EtOH adsorbed on fluorinated monoclinic HfO2(001), with 7.6 bridging F per nm², 0.95 intact molecules per nm² / HSE06-D3//r2SCAN+rVV10 (remark: not checked against measurements; one of several forms of this termination; the surface is metastable, as it has a lower form) / adsorbate binding energy Eb (more negative = stronger binding) -1.51 eV
the gas-phase reaction SiCl(OiPr)3 → Si(OiPr)3 + Cl / PBE0-D3(BJ) / Si-Cl internuclear distance to the outgoing ligand in the undissociated reactant 2.069 angstrom / total bond order to the leaving ligand (Wiberg-Mayer analysis) 0.81 / relaxed force constant of the cleaved bond, before cleavage 249 N/m / QTAIM charge of the leaving ligand in the reactant -0.79 e / De to unrelaxed fragments 506 kJ mol⁻¹
wet-etch step in which aqueous OH⁻ breaks the Sn-O bond of the SnO2 cluster model Sn(OH)3-OSn(OH)3, 1 further explicit water, etchant at 1 mol/L, hydrolysis / ωB97M-V/SMD//B3LYP-D4 (remark: this method missed its lab check; includes the metal's uptake of water; the metal may hold too few waters; with so few waters the separated reactants lie too high, so the etchant seems too reactive; forms with a further bridge, which can be much lower, were left out) / Gibbs free energy of the reactant complex relative to the separated reactants at 25 °C -138.3 kJ mol⁻¹ / relative Gibbs free energy of the Sn–O cleavage TS at 25 °C (separated reactants = 0) -91.3 kJ mol⁻¹ / ΔG of the product complex vs. separated reactants (25 °C) -94.5 kJ mol⁻¹
otherwise H-terminated 4H-SiC(0001) with bilayer steps, reaction CH3* → CH2* + H* (decomposition of an adsorbed fragment; the group's H moves to a surface C atom that is two bonds from its site) at two neighbouring atoms of a step's edge (C-CH3 and bare C), periodic surface cell, 2.62 nm² / transition-state theory on r2SCAN+rVV10 (remark: this method missed its lab check on barriers) / base-10 logarithm of the barrier-crossing rate constant in s⁻¹ at 1100 °C 8.3 / base-10 logarithm of the barrier-crossing rate constant in s⁻¹ at 1350 °C 9.0 / base-10 logarithm of the barrier-crossing rate constant in s⁻¹ at 1600 °C 9.6
Mo(NH2)2⁺ + NH2⁻ channel in the electron-impact ion-pair dissociation of gas-phase Mo(NH2)3 / r2SCAN-D4//ωB97X-D3(BJ) (remark: not checked against measurements) / minimum energy thermochemically required for the reaction at 0 K 9.70 eV
titanium mononitride (space group Fm-3m), randomly distributed substitutional Cl on N sites, concentration 24% on the nitrogen sublattice, 12.0 per 100 sites overall, frozen ions, orientationally averaged / PBEsol + Kubo-Greenwood (remark: not checked against measurements) / ρ0 114 μΩ cm / residual electrical resistivity normalized by defect concentration 9.5 μΩ cm per % of sites
gas-phase reaction Ti(NMe2)3(OSiH3) → Ti(NMe2)3 + OSiH3 / PBE0-D3(BJ) (remark: not checked against measurements) / ΔH_diss(298 K) of the bond 502.5 kJ mol⁻¹ / entropy of reaction at 298 K and 1 bar 162 J/(mol K)
Si–Cl cleavage step in the wet etching of SiO2 containing residual Cl by aqueous HF2⁻ (cluster model Si(OSiH3)2(OH)-Cl), microsolvated by 3 additional H2O, c(etchant) = 1 mol/L, direct path without an adduct / ωB97M-V/SMD//B3LYP-D4 (remark: this method missed its lab check) / gas-phase electronic contribution to the activation free energy at 25 °C -84.0 kJ mol⁻¹ / continuum solvation contribution to the Gibbs energy of activation at 25 °C 53.7 kJ mol⁻¹ / ZPE correction to the activation free energy at 25 °C 10.1 kJ mol⁻¹ / thermal enthalpy term in the activation free energy at 25 °C -0.2 kJ mol⁻¹ / -TΔS term in the Gibbs free energy barrier at 25 °C 56.3 kJ mol⁻¹
hydroxylated monoclinic ZrO2(-111), with 4.5 bridging OH per nm², Zr atom (in C6H17N2OZr; bonded to 2 N and O, and to 2 O of the surface) of the adsorbed product of the step O-Zr(NEtMe)3* + H2O → O-Zr(NEtMe)2(OH)* + HNEtMe (earlier: Zr(NEtMe)4 binds at O-H and loses NEtMe as HNEtMe), coverage 0.75 per nm² / HSE06 ΔSCF on r2SCAN+rVV10 geometries (remark: not checked against measurements; the product may have lower forms; less sure for a transition metal in a compound) / core-level Zr 3d5/2 binding-energy shift (relative to Zr bonded to 4 N in gaseous Zr(NEtMe)4) 0.44 eV
CH2CHCH* + O* → CHCHCH* + OH* step on the (211) surface of Rh / r2SCAN+rVV10//rev-vdW-DF2 (remark: not checked against measurements; the slab's lower magnetic state isn't used) / reaction energy with each species adsorbed separately -0.51 eV
MoO2Cl2(ads) → MoOCl2(ads) + O(ads) on Mo(110) at a H precoverage of 10.7 nm⁻², cell cross-section 1.12 nm^2 / optB88-vdW//rev-vdW-DF2 (remark: the same calculation in rev-vdW-DF2 missed its lab check on clean surfaces' barriers; the layer rearranges into a higher form than its reference, and a lower one may exist; it may split as it lands) / intrinsic activation energy of the surface step, from the adsorbed reactant 0.22 eV
initially clean Ru(10-10) after adsorption of 6.5 O atoms per nm², reaction 1/2 O2(g) → O(surface), 0.92 nm^2 surface supercell / rev-vdW-DF2//r2SCAN+rVV10 (remark: r2SCAN+rVV10 missed its lab check; r2SCAN+rVV10's magnetism here may be an artefact) / mean reaction energy between zero coverage and this coverage -2.81 eV / mean energy change of the reaction on going from 4.4 nm⁻² to this coverage -2.57 eV
a-InGaZnO4 obtained at a quenching rate of 270 K ps⁻¹, O atom (bonded to 1 In, 1 Ga and 2 Zn; to 1 In, 1 Ga and 1 Zn without the defect; 3.95 Å from the defect) at an O vacancy holding one H (charge +1; as H on metal; the missing O was bonded to 1 In, 1 Ga and 2 Zn; nearest metals Ga at 1.9 Å, Zn at 2.0 Å, In at 2.1 Å, Zn at 2.6 Å and Ga at 3.5 Å) / r²SCAN (remark: not checked against measurements; a learned potential made the glass; without the cell's charged background, about 0.2 eV higher per unit of positive charge; with the core hole its sign may differ) / initial-state contribution to the O 1s binding energy shift from the average over O atoms in the defect-free film -0.03 eV / initial-state O 1s core-level binding energy shift relative to the same atom in the defect-free structure 0.48 eV
MnCl2 bulk (space group R-3m), etch reaction MnCl2(s) + 2 PMe3(g) → MnCl2(PMe3)2(g) / RPBE//r2SCAN+rVV10 (remark: only r2SCAN+rVV10 has a lab check's verdict) / overall reaction energy per removed atom -0.58 eV
cobalt disilicide, B step edge (close-packed, triangular microfacet) on the (111) face, C1 (fluorite) structure, non-reconstructed stepped (331) surface, whole Si-Co-Si sandwich outermost, stoichiometric one-layer steps between 7.6 Å terraces, energetically most favourable edge in PBEsol halfway between the chemical potential limits, edge coordination down to 6 at Co / RPBE on rescaled PBEsol geometries (remark: such dipoles came out smaller than the few measured ones) / dipole moment per step-edge period μ_step (positive for a work function decrease) 0.166 D
activated complex through which TiBr4 and BCl3 exchange ligands in the gas phase to form TiBr3Cl and BBrCl2, step 1 of 2 along the singlet reaction coordinate / ωB97X-D3(BJ) / Ti–Br separation for the bond that undergoes scission in the reaction 2.43 angstrom / Mayer bond order of the Ti–Br bond broken in the reaction 0.89 / B–Cl separation for the bond that undergoes scission in the reaction 1.84 angstrom / Mayer bond order of the B–Cl bond broken in the reaction 1.00 / distance between the Ti and Cl atoms that become bonded in the reaction 2.66 angstrom / titanium-chlorine bond order from Mayer analysis for the bond that the reaction forms 0.40
amorphous In-Ga-Zn oxide (In:Ga:Zn = 2:1:3), In atom (bonded to 6 O; 3.65 Å from the defect) at an O vacancy holding two H (charge 0; as two H on metals; the missing O was bonded to 1 In and 2 Zn; nearest metals Zn at 2.2 Å, In at 2.2 Å, Zn at 2.4 Å, In at 2.9 Å and Zn at 3.2 Å) / r²SCAN (remark: such values missed their lab check, which had only other elements; a learned potential made the glass) / nuclear quadrupole interaction constant C_Q(¹¹⁵In) -214 MHz / asymmetry parameter of the nuclear quadrupole interaction 0.12
aqueous conversion of [Mg(C2H4NO2)(H2O)4]⁺ (octahedral, singlet, ligand bound by 1 amine N and 1 carboxyl O) to [Mg(C2H4NO2)(H2O)3]⁺ (trigonal bipyramidal, singlet, ligand bound by 1 amine N and 1 carboxyl O), balanced by liquid water; ligand, in any protonation state: glycinate / r2SCAN-D4/SMD//B3LYP-D4 with no outer waters (remark: not checked against measurements) / ΔG°(25 °C) 15.5 kJ mol⁻¹
gas-phase reaction NbH5 + NH3 → NbH4(NH2) + H2 / PBE0-D3(BJ)//ωB97M-V (remark: not checked against measurements; the reactants first form a complex; the barrier from the reactants' complex may be much higher) / one-step enthalpic barrier at 298 K, measured from the isolated reactants -61.4 kJ mol⁻¹
gaseous WF2Cl4, name: tetrachlorodifluorotungsten / ωB97X-D3(BJ) / Hirshfeld charge on W 0.70 e / Hirshfeld net atomic charge on each fluorine -0.16 e / Hirshfeld net atomic charge on each chlorine -0.09 e
amorphous TiO2 with 4.1 OH per 100 Å² of surface, tetrakis(dimethylamido)hafnium adsorbed on a full inhibitor layer of acetic acid (bound by AcOH + OH* → C2H3O2* + H2O; 4.1 per nm²), less one molecule per cell,, simulation cell cross-section 1.46 nm² / r2SCAN+rVV10 (remark: not checked against measurements; one patch of a glass that a learned potential made) / energy of molecular adsorption, with negative values meaning bound -1.03 eV
cross-layer V_S–P_S complex in freestanding single-layer 2H-WS2 / r2SCAN+rVV10 (remark: not checked against measurements) / binding energy of the complex for neutral pair from neutral constituents (positive if bound) 0.12 eV
otherwise clean GaAs(001) with the β2(2×4) reconstruction, reaction C2H5* → H* + C2H4(g) (β-hydride elimination; the group's β H atom goes to a surface As atom that is bonded to its site) at a threefold atom at the trench's edge and the dimer atom that it bears (Ga-C2H5 and bare As), periodic surface cell, 2.55 nm² / r2SCAN+rVV10 (remark: not checked against measurements) / energy of reaction to the separated products 1.64 eV / energy change of reaction up to the adsorbed products 1.07 eV / desorption energy of the volatile product 0.57 eV
splitting of a free RuF3(OH) molecule into neutral RuF2(OH) and F fragments / B2GP-PLYP-D3(BJ)//ωB97X-D3(BJ) (remark: not checked against measurements; a ground state's spin is unsure) / bond dissociation energy at 0 K 3.47 eV
H_i defect in amorphous In-Ga-Zn oxide, cation ratio In:Ga:Zn = 5:1:6, 162-atom cell, configuration 6, Fermi energy at the conduction band edge, ½H2 reference / HSE06 (remark: a learned potential made the glass; not checked against measurements; includes a lasting rearrangement of the glass) / formation energy at the energetically preferred site for a hydroxyl beside a pair of trapped electrons, net charge -1 0.45 eV
amorphous SiO2 with 4.1 OH per 100 Å² of surface, trichloro(cyclopentadienyl)hafnium adsorbed on a full inhibitor layer of (dimethylamino)trimethylsilane (bound by SiMe3(NMe2) + H* → SiC3H9* + C2H7N; 2.8 per nm²), simulation cell cross-section 1.45 nm² / optB88-vdW//r2SCAN+rVV10 (remark: not checked against measurements; one patch of a glass that a learned potential made; the slab has a lower form) / energy of molecular adsorption, with negative values meaning bound -0.76 eV
the reaction Ir(C2H4)2(Cp)* → Ir(C2H4)(Cp)* + C2H4* on Ir(111) / harmonic transition-state theory on RPBE//rev-vdW-DF2 (remark: only an estimate, as no saddle converged) / common logarithm of the rate constant of the back reaction in s⁻¹ per site, at 300 °C and unit coverages -9.6 / reactive sticking coefficient at 300 °C (log10) -18.1
bare W(110), reaction MoCl5 → MoCl4* + Cl* at a full inhibitor layer of benzaldehyde (bound by benzaldehyde → C7H5O* + ½ H2; 2.0 per nm²), 1.48 nm² cell, gas at 10 Pa / transition-state theory on rev-vdW-DF2//r2SCAN+rVV10 (remark: not checked against measurements; an unconfirmed saddle; other bonds change too; the inhibitors move aside, over an unknown barrier; the product can fall back, so it assumes a further step that takes 1 s; with estimated vibrations) / log10 of net reaction events per site per second at 250 °C, disregarding competing reactions -9.4 / log10 of net reaction events per site per second at 400 °C, disregarding competing reactions -8.8 / log10 of net reaction events per site per second at 550 °C, disregarding competing reactions -9.7
amorphous Al2O3 with 7.2 OH per 100 Å² of surface, reaction O-H* + MoO2Cl2 → O-MoO2Cl* + HCl at a full inhibitor layer of (diethylamino)trimethylsilane (bound by SiMe3(NEt2) + H* → SiC3H9* + C4H11N; 2.7 per nm²), 1.11 nm² supercell, gas pressure 10 Pa / transition-state theory on r2SCAN+rVV10 (remark: not checked against measurements; one patch of a glass that a learned potential made; the slab has a lower form; with estimated vibrations) / Arrhenius activation energy referenced to the adsorbed state at 400 °C 0.71 eV / log10 of the forward prefactor in s⁻¹ at 400 °C, with the adsorbed state as the initial state 13.2 / log10 of the surface reaction rate constant relative to the adsorbed state, k in s⁻¹, T = 400 °C 7.9 / common logarithm of the rate coefficient for the reverse process (per second) at 400 °C 9.2 / log10 of the reaction probability per surface collision at 400 °C -6.0
Si(100)-(2×1), with one H on each dimer atom, etch step (*Si)Si(OH)3 + HF(g) → *SiH + SiF(OH)3(g) (HF breaking the last Si-Si back bond; once the site has reacted with 2 H2O), 1.18 nm² cell / r2SCAN+rVV10 / silicon-fluorine distance in the transition-state geometry, for the bond that forms 2.29 angstrom / silicon-hydrogen distance in the transition-state geometry, for the bond that forms 1.79 angstrom / r(F-H) at the TS, bond broken 1.28 angstrom / r‡(Si-Si), bond cleaved in the reaction 2.71 angstrom / lower bound on ν‡, the imaginary frequency at the saddle point 984 cm^-1
ligand redistribution ZrCl4(g) + BH3(g) → ZrHCl3(g) + BH2Cl(g) / collision-limit rate theory on CCSD(T)//ωB97X-D3(BJ) (remark: not checked against measurements; no saddle was found, and the real rate may be far lower) / log10 of an upper limit on the rate constant (cm³ molecule⁻¹ s⁻¹) at 100 °C in the high-pressure limit -22.5 / log10 of an upper limit on the rate constant (cm³ molecule⁻¹ s⁻¹) at 200 °C in the high-pressure limit -19.4 / log10 of an upper limit on the rate constant (cm³ molecule⁻¹ s⁻¹) at 300 °C in the high-pressure limit -17.3 / log10 of an upper limit on the rate constant (cm³ molecule⁻¹ s⁻¹) at 400 °C in the high-pressure limit -15.9
4H polytype of SiC (P6₃mc) with antimony substituted for 2.78% of its carbon atoms (1.3×10²¹ dopants per cm³), neutral dopant in a periodic supercell, hexagonal site with 4 Si neighbors, undoped r2SCAN lattice parameters, 3m site symmetry, without SOC / r²SCAN (remark: the same calculation in HSE06 missed its lab check; another form is close in energy, and other methods may prefer it) / calculated Δ(EC − EV) of the pristine host with the same density n of jellium-compensated electrons -0.012 eV / optical mass of the pristine host at the same free-electron density with compensating jellium 0.443 m_0 / unscreened plasma energy ħω_p of the undoped host at the same electron density in jellium 2.05 eV